Compound & Symmetry & Functional & Result \\
\hline
calcium zirconate (CaZrO$_{3}$) & Cmcm & DFT-r2SCAN & rms displacement at 298 K (Ca, a) 0.072 Å; rms displacement at 298 K (Ca, b) 0.077 Å; rms displacement at 298 K (Ca, c) 0.112 Å; rms displacement at 298 K (Zr, a) 0.061 Å; rms displacement at 298 K (Zr, b) 0.069 Å; rms displacement at 298 K (Zr, c) 0.062 Å \\
HfTiSnO$_{6}$ & P4$_{2}$nm & DFT-r2SCAN & rms displacement at 298 K (O, c) 0.066 Å; rms displacement at 298 K (O, perpendicular to c) 0.076 Å \\
BaCaSi & Pnma & DFT-r2SCAN & rms displacement at 298 K (Ba, a) 0.124 Å; rms displacement at 298 K (Ba, b) 0.129 Å; rms displacement at 298 K (Ba, c) 0.128 Å; rms displacement at 298 K (Ca, a) 0.114 Å; rms displacement at 298 K (Ca, b) 0.111 Å; rms displacement at 298 K (Ca, c) 0.117 Å \\
SrZrTeO$_{6}$ & P312 & DFT-r2SCAN & rms displacement at 298 K (O, c) 0.098 Å; rms displacement at 298 K (O, perpendicular to c) 0.092 Å \\